Computed values

Crystal  System  Method  Remark  ΔE_removal at the most favorable site found, with any ligands drawn from the surface [eV]
HCl-adsorbed MgO(100) (surface density 11.4 HCl nm⁻², no preadsorbed species)  removal of one surface atom as H2O(g), 1.41 nm² surface cell  HSE06//r²SCAN+rVV10  not checked against measurements; a rebuilt layer, which a real surface needn't reach; an upper bound  0.92
4H-SiC(0001), with one H on each top Si atom, after adsorbing 6.1 HF per nm²  removal of one surface atom as SiF3(g), 0.98 nm² cell  RPBE//r²SCAN+rVV10  not checked against measurements; a rebuilt layer, which a real surface needn't reach; an upper bound; on the hexagonally stacked one of this polytype's two terraces  2.59
hydroxylated wurtzite ZnO(0001), with 5.6 bridging OH per nm², after adsorbing 1.8 HCl per nm²  removal of one surface atom as ZnCl2(g), 1.08 nm² cell  rev-vdW-DF2//r²SCAN+rVV10  not checked against measurements; a rebuilt layer, which a real surface needn't reach; an upper bound; the polar slab has an unscreened field  4.45
initially bare Ge(100), with buckled dimers (p(2×2)), after adsorbing 3.1 H per nm²  removal of one surface atom as GeH2(g), 1.28 nm² cell  RPBE//r²SCAN+rVV10  not checked against measurements; an upper bound  3.60
initially bare Al(110), after adsorbing 13.3 Br per nm²  removal of one surface atom as AlBr(g), 0.90 nm² cell  rev-vdW-DF2//r²SCAN+rVV10  not checked against measurements; a rebuilt layer, which a real surface needn't reach; an upper bound  2.19
hydroxylated α-Al2O3(0001), with 15.3 bridging OH per nm², after adsorbing 4.4 HCl per nm²  removal of one surface atom as AlCl3(g), 1.37 nm² cell  HSE06//r²SCAN+rVV10  not checked against measurements; an upper bound  2.77
I-covered Pt(111) at a coverage of 5.0 I atoms/nm², starting from the clean surface  removal of one surface atom as PtI4(g), 0.80 nm² surface cell  r²SCAN+rVV10  not checked against measurements; an upper bound; r2SCAN+rVV10's magnetism here may be an artefact  9.12
bare TiN(111), ending in Ti  removal of one surface atom as Ti(g), 0.93 nm² surface cell  RPBE//r²SCAN+rVV10  not checked against measurements; an upper bound; its electronic state is in doubt  6.37
NiAl(110) + 13.0 Cl/nm² (adsorbed on the bare surface)  removal of one surface atom as NiCl2(g), 0.92 nm² surface cell  rev-vdW-DF2//r²SCAN+rVV10  not checked against measurements; a rebuilt layer, which a real surface needn't reach; an upper bound; r2SCAN+rVV10's magnetism here may be an artefact  3.59
Br-covered Au(100) at a coverage of 11.9 Br atoms/nm², starting from the clean surface  removal of one surface atom as AuBr(g), 1.34 nm² surface cell  RPBE//r²SCAN+rVV10  not checked against measurements; a rebuilt layer, which a real surface needn't reach; an upper bound  1.18
originally adsorbate-free NiSi(010) (space group setting Pnma, shortest cell edge b) after an uptake of 3.5 Cl atoms/nm²  removal of one surface atom as NiCl2(g), 1.13 nm² surface cell  RPBE//r²SCAN+rVV10  not checked against measurements; an upper bound; the starting surface has a lower form  3.76
hydroxyl-terminated bixbyite In2O3(111) (3.4 bridging OH nm⁻²) with an additional 0.6 HCl nm⁻² adsorbed  removal of one surface atom as H2O(g), 1.78 nm² surface cell  RPBE//r²SCAN+rVV10  not checked against measurements; a rebuilt layer, which a real surface needn't reach; an upper bound  0.57
1L-MoS2 after S → 2 O exchange at 0.7 S sites per nm²  removal of one surface atom as SO2(g), 1.40 nm² surface cell  RPBE//r²SCAN+rVV10  not checked against measurements; an upper bound  3.44
AlN(10-10) + 8.6 H/nm² (adsorbed on the bare surface)  removal of one surface atom as NH3(g), 0.93 nm² surface cell  RPBE//r²SCAN+rVV10  not checked against measurements; an upper bound  4.85
initially bare bixbyite Y2O3(111) surface at an adsorbed HF coverage of 6.2 nm⁻²  removal of one surface atom as H2O(g), 1.94 nm² surface cell  RPBE//r²SCAN+rVV10  not checked against measurements; a rebuilt layer, which a real surface needn't reach; an upper bound  0.37
F/diamond(100), coverage 23.7 F nm⁻², adsorbed on the clean 2×1 reconstruction with symmetric dimers  removal of one surface atom as CF3(g), 1.01 nm² surface cell  HSE06//r²SCAN+rVV10  not checked against measurements; a rebuilt layer, which a real surface needn't reach; an upper bound; r2SCAN+rVV10's magnetism here may be an artefact  3.26
HF-adsorbed GaAs(110) (surface density 4.4 HF nm⁻², no preadsorbed species)  removal of one surface atom as GaF3(g), 1.35 nm² surface cell  RPBE//r²SCAN+rVV10  not checked against measurements; an upper bound  2.43
rearranged model of F-containing a-HfO2 with HF adsorbed at an areal density of 5.0 nm⁻²  removal of one surface atom as H2O(g), 1.20 nm² surface cell  RPBE//r²SCAN+rVV10  not checked against measurements; a rebuilt layer, which a real surface needn't reach; an upper bound; one patch of a glass that a learned potential made  0.28
H-covered Ir(111) at a coverage of 3.9 H atoms/nm², starting from the clean surface  removal of one surface atom as IrH(g), 0.76 nm² surface cell  r²SCAN+rVV10  not checked against measurements; an upper bound  8.94
originally unterminated anatase TiO2(101) in which 1.7 oxygen atoms per nm² have each been exchanged for 2 fluorine  removal of one surface atom as TiF4(g), 1.16 nm² surface cell  RPBE//r²SCAN+rVV10  not checked against measurements; an upper bound  2.66
initially bare cubic TaN(100), after replacing 2.6 N per nm² by O  removal of one surface atom as TaO2(g), 0.77 nm² surface cell  rev-vdW-DF2//r²SCAN+rVV10  not checked against measurements; a rebuilt layer, which a real surface needn't reach; an upper bound; r2SCAN+rVV10's magnetism here may be an artefact; the starting surface has a lower form  6.42
rearranged form of hydroxylated hexagonal La2O3(0001), with OH, after adsorbing 0.8 HF per nm²  removal of one surface atom as H2O(g), 1.20 nm² cell  r²SCAN+rVV10  not checked against measurements; a rebuilt layer, which a real surface needn't reach; an upper bound  1.49
rearranged fluorinated m-ZrO2(-111) with surface F, after HF adsorption to a coverage of 1.5 nm⁻²  removal of one surface atom as ZrF4(g), 1.33 nm² surface cell  rev-vdW-DF2//r²SCAN+rVV10  not checked against measurements; an upper bound  2.19
O-covered Ru(0001) at a coverage of 7.9 O atoms/nm², starting from the clean surface  removal of one surface atom as RuO4(g), 0.76 nm² surface cell  rev-vdW-DF2//r²SCAN+rVV10  not checked against measurements; an upper bound  9.12